Computed values

- BrMg2P in R-3m: MACE-MPA-0 (machine-learned potential) shear modulus (VRH average) 18.34 GPa, Young's modulus (Voigt–Reuss–Hill average) 48.90 GPa, elastic stiffness constant C11 100.7 GPa, elastic stiffness constant C12 36.01 GPa, elastic stiffness constant C13 21.67 GPa, elastic stiffness constant C33 83.76 GPa